Mg4Ag2Cu (R-3m), Sn substituting for Mg (11-fold site), 1 in 16 | MS1 | density of electronic states g(E) within roughly 0.4 eV on either side of the Fermi level: 0.321 states/eV per atom
TaIr (I41/amd) | mBEEF | density of electronic states g(E) within roughly 0.4 eV on either side of the Fermi level: 0.553 states/eV per atom
trigonal Nb10Si6C (P-31m), point defect Nb_i⁰, 34-atom host supercell | optB88-vdW | density of electronic states g(E) within roughly 0.4 eV on either side of the Fermi level: 0.498 states/eV per atom
MnPdAl2 (P4/mmm), neutral Al-on-Mn antisite, 32-atom cell | WC | density of electronic states g(E) within roughly 0.4 eV on either side of the Fermi level: 0.473 states/eV per atom | spin polarization P close to the Fermi level: -17.52 % | total spin magnetic moment of the cell: 15.43 μB | largest single-site spin moment (m_max): 2.411 μB
δ-Pd2Al3, vanadium on the Al site (6-fold site), substituted fraction x = 1/18 | HSEsol | density of electronic states g(E) within roughly 0.4 eV on either side of the Fermi level: 0.225 states/eV per atom | spin polarization P close to the Fermi level: 5.59 % | largest single-site spin moment (m_max): 2.233 μB
rock-salt gallium monotelluride (Fm-3m) | r2SCAN-L (remark: doubtful) | density of electronic states g(E) within roughly 0.4 eV on either side of the Fermi level: 0.479 states/eV per atom
tetragonal La2IrPd (P4/mmm), point defect Co_Ir, substituted fraction x = 1/8 | optB88-vdW | density of electronic states g(E) within roughly 0.4 eV on either side of the Fermi level: 0.645 states/eV per atom
MnIrCoSi (Imm2) | DFT-HSE06 | density of electronic states g(E) within roughly 0.4 eV on either side of the Fermi level: 0.188 states/eV per atom | spin polarization P close to the Fermi level: 66.91 % | largest single-site spin moment (m_max): 3.761 μB